Compound, Symmetry, Case, Method, Remark, Highest zone-center phonon frequency [cm⁻¹]
CuHfSc₂, P4/mmm, uniaxial strain ε = +0.5% along [001], MACE-MPA-0 (machine-learned potential), without LO-TO splitting, 170